At the PBEsol level, dual cation-doped m-Hf₀.₅Zr₀.₅O₂ (P21/c) with La on 3.12% and Sc on 3.12% of cation sites and charge-compensating vacancies on 1.56% of O sites (stress-free, Hf₁₅Zr₁₅LaScO₆₃ SQS supercell, one configuration) shows an average clamped static dielectric constant of 19.8, a smallest principal static relative permittivity, strain-clamped of 16.6, an intermediate principal low-frequency dielectric constant at constant strain, ionic plus electronic of 20.8 and a greatest principal value of the static relative permittivity tensor at zero strain change of 22.1. According to r2SCAN ΔSCF on r2SCAN+rVV10 geometries, a surface Hf atom (bonded to 7 O; 1.5 Å below the adsorbate-free surface's top heavy atom) beside intact adsorbed SF6 on hydroxylated m-HfO₂(-111) with terminal and bridging OH coverages of 2.3 and 2.3 nm⁻² (adsorbate coverage of 0.76 per nm²) (remark: its lab check passed, but had no case like this; less sure for a transition metal in a compound) has a ΔE_B(Hf 4f7/2) relative to the substrate line of 0.32 eV, a Hf 4f7/2 CLS in the initial-state approximation, relative to the substrate peak of 0.18 eV and a screening component of the substrate-referenced hafnium 4f7/2 binding-energy shift of 0.14 eV.